Calculated properties

Formula & Space group & System & Theory & Remark & Result \\
\hline
CoGa(BO3)2 & R-3 & at 300 K & r2SCAN+U & - & phonon frequency below which 50% of the heat is carried for a grain size of 100 nm 151 1/cm; phonon frequency below which 90% of the heat is carried for a grain size of 100 nm 344 1/cm \\
MgSn(SO$_{4}$)$_{2}$ & #12 & - & r2SCAN meta-GGA & has imaginary modes & electronic part of the relative permittivity (ε$_{el}$) 2.99; refractive index 1.73; birefringence 0.041; electronic zero-frequency reflectivity R(0) 0.072; electronic polarizability 14.9 Å³ per formula unit; frequency of the highest polar LO mode 1289 1/cm \\
Ca$_{5}$Sb$_{3}$F & #140 & - & r2SCAN+rVV10 & - & Ca RMS displacement per axis at 298 K 0.113 Å; Sb RMS displacement per axis at 298 K 0.099 Å; F RMS displacement per axis at 298 K 0.104 Å \\
SrAs & #189 & - & r2SCAN+rVV10 and r2SCAN & - & C$_{11}$ 79.7 GPa; C$_{12}$ 32.3 GPa; C$_{13}$ 25.0 GPa; C$_{33}$ 79.4 GPa; C$_{44}$ 30.5 GPa \\
Na$_{2}$PdP$_{2}$O$_{7}$ & #15 & T = 300 K & r2SCAN meta-GGA & - & phonon frequency below which 50% of the heat is carried for a grain size of 100 nm 52 1/cm; phonon frequency below which 90% of the heat is carried for a grain size of 100 nm 212 1/cm \\
RePCl$_{9}$ & #2 & - & r2SCAN+rVV10 & - & vibrational free energy at 50 K 39 meV per atom; vibrational free energy at 100 K 34 meV per atom; vibrational free energy at 200 K 14 meV per atom; vibrational free energy at 298 K -15 meV per atom; vibrational free energy at 600 K -147 meV per atom; vibrational free energy at 1000 K -380 meV per atom \\
Er2NiAs2 & P63/mmc & - & r2SCAN meta-GGA & - & nearest-neighbour bond length d(Ni–As) 2.34 Å; nearest-neighbour bond length d(Er–As) 2.86 Å \\
KLi$_{6}$BiO$_{6}$ & #166 & - & r2SCAN meta-GGA & - & largest phonon frequency in the Brillouin zone 688 1/cm; zone-center wavenumber ν$_{LO}$ of the highest longitudinal mode 680 1/cm; average phonon frequency 384 1/cm; Debye temp. (from avg. phonon frequency) 736 K; widest phononic band gap 20 1/cm; zero-point energy (ZPE) 71.3 meV per atom \\
SrMgB$_{2}$O$_{5}$ & #14 & T = 600 K & r2SCAN meta-GGA & - & lattice thermal conductivity κ$_{L}$ 1.5 W/m-K; lattice thermal conductivity κ$_{pure}$ of isotopically pure material 1.6 W/m-K; κ$_{L}$ at 100 nm grain size 1.4 W/m-K; thermal diffusivity due to phonons 0.50 mm²/s; volumetric specific heat at constant volume 3.09 MJ/(m³ K); heat-capacity-weighted anharmonic linewidth (% of frequency) 5.5 \\
LaPdSb2 & P4/nmm & - & PBEsol + SOC & - & λ$_{e}$-ph 1.49; proportion of the total e-ph coupling strength λ carried by the three lowest-lying branches 66 %; T$_{c}$ 6.0 K; anisotropic superconducting transition temperature 6.3 K; McMillan superconducting critical temperature 5.9 K; Allen–Dynes T$_{c}$ 6.6 K \\
Sc$_{2}$Se$_{2}$S & #12 & - & r2SCAN meta-GGA & - & hole Fröhlich parameter α$_{h}$ 1.08; E$_{bind}$ of the hole polaron 41 meV; hole polaron effective mass 0.59 mₑ; averaged LO-phonon energy E$_{LO}$ 37 meV \\
MgZn3S4 & P-43m & - & r2SCAN meta-GGA & - & pressure shift rate of the highest-frequency vibrational mode 8.2 cm-1/GPa; γ$_{i}$ of the highest-frequency mode 1.65; minimum mode Grüneisen parameter γ$_{min}$ (ω ≥ 50 cm-1) -0.9; elastic bulk modulus 73 GPa \\
Bi$_{2}$Te$_{3}$ & #12 & free carriers (electrons) & r2SCAN + SOC & The undoped crystal's own electrons and holes change the coefficient by 10 μV/K or more up to 10¹⁹ per cm³ at 300 K, up to 10¹⁹ at 600 K and up to 10²⁰ at 900 K, and the second set's often at heavier doping and lower temperature too. Those values hang on the gap, and on giving electrons and holes the same relaxation time. r2SCAN usually makes a gap too narrow. HSE06 gives these bands a gap of 0.13 eV & Seebeck coefficient S at T = 600 K and doping concentration 1e+18 cm⁻³ -39 uV/K; Seebeck coefficient S at T = 600 K and doping concentration 1e+19 cm⁻³ -67 uV/K; Seebeck coefficient S at T = 600 K and doping concentration 1e+20 cm⁻³ -104 uV/K; Seebeck coefficient S at T = 600 K and doping concentration 1e+21 cm⁻³ -35 uV/K \\
Sr$_{2}$CaPN & #123 & - & r2SCAN + SOC & The undoped crystal's own electrons and holes change the coefficient by 10 μV/K or more up to 10¹⁹ per cm³ at 900 K, and the second set's often at heavier doping and lower temperature too. Those values hang on the gap, and on giving electrons and holes the same relaxation time. r2SCAN usually makes a gap too narrow. HSE06 gives these bands a gap of 1.06 eV & S (undoped, 600 K) -127 uV/K; S (undoped, 900 K) -82 uV/K \\
LuOBr & #129 & - & r2SCAN+rVV10 & - & Lu RMS displacement per axis at 298 K 0.080 Å; O RMS displacement per axis at 298 K 0.084 Å; Br RMS displacement per axis at 298 K 0.116 Å \\
HoAsS & #62 & T = 300 K & r2SCAN meta-GGA & - & phonon frequency at which cumulative κ$_{lat}$ reaches 50% of the total 86 1/cm; phonon frequency at which cumulative κ$_{lat}$ reaches 90% of the total 158 1/cm \\
ZrP2S6 & Fdd2 & - & r2SCAN and r2SCAN+rVV10 & - & index of refraction for a-polarized light 2.017; index of refraction for b-polarized light 2.202; n$_{c}$ 2.436 \\
AuCu3-type LaPb$_{3}$ & - & - & r2SCAN meta-GGA & - & phonon cutoff energy 14 meV \\
PrInO3 & Pnma & at 300 K & r2SCAN meta-GGA & - & cubic anharmonic force as a percentage of the harmonic force at classical thermal displacements 16; percentage share of four-phonon interactions in the scattering of heat-conducting phonons 14; off-diagonal contribution to lattice thermal conductivity in percent 12 \\
CsB3O5 & P212121 & electrons & r2SCAN + SOC & - & Seebeck coefficient S at T = 900 K and doping concentration 1e+18 cm⁻³ -560 uV/K; Seebeck coefficient S at T = 900 K and doping concentration 1e+19 cm⁻³ -363 uV/K; Seebeck coefficient S at T = 900 K and doping concentration 1e+20 cm⁻³ -178 uV/K \\
BiCuSnS$_{4}$ & #74 & free carriers (electrons) & r2SCAN + SOC & The undoped crystal's own electrons and holes change the coefficient by 10 μV/K or more up to 10¹⁹ per cm³ at 300 K, up to 10²⁰ at 600 K and up to 10²⁰ at 900 K, and the second set's often at heavier doping and lower temperature too. Those values hang on the overlap, and on giving electrons and holes the same relaxation time. r2SCAN can close a real gap. HSE06 gives these bands a gap of 0.29 eV & peak relaxation-time-normalized power factor at room temperature 4.4 ×10¹⁰ W/(m K² s); peak relaxation-time-normalized power factor at 600 K 14 ×10¹⁰ W/(m K² s); peak relaxation-time-normalized power factor at 900 K 22 ×10¹⁰ W/(m K² s) \\
NaBaP & #189 & - & r2SCAN+rVV10 & - & rms thermal displacement of Na atoms parallel to c at 298 K 0.128 Å; u$_{rms}$,⊥c(Na, 298 K) 0.137 Å; rms thermal displacement of Ba atoms parallel to c at 298 K 0.107 Å; u$_{rms}$,⊥c(Ba, 298 K) 0.108 Å; rms thermal displacement of P atoms parallel to c at 298 K 0.099 Å; u$_{rms}$,⊥c(P, 298 K) 0.106 Å \\
Sr2ScSbO6 & P21/c & at 300 K & r2SCAN meta-GGA & - & lattice thermal conductivity κ$_{L}$ 3.5 W/m-K; lattice thermal conductivity κ$_{pure}$ of isotopically pure material 3.5 W/m-K; κ$_{L}$ at 100 nm grain size 2.7 W/m-K; thermal diffusivity due to phonons 1.4 mm²/s; volumetric specific heat at constant volume 2.53 MJ/(m³ K); heat-capacity-weighted anharmonic linewidth (% of frequency) 2.5 \\
SbAs$_{3}$Se$_{6}$ & #11 & free carriers (electrons) & HSE06 + SOC & - & Seebeck coefficient S at T = 600 K and doping concentration 1e+18 cm⁻³ -504 uV/K; Seebeck coefficient S at T = 600 K and doping concentration 1e+19 cm⁻³ -307 uV/K; Seebeck coefficient S at T = 600 K and doping concentration 1e+20 cm⁻³ -121 uV/K; Seebeck coefficient S at T = 600 K and doping concentration 1e+21 cm⁻³ -38 uV/K \\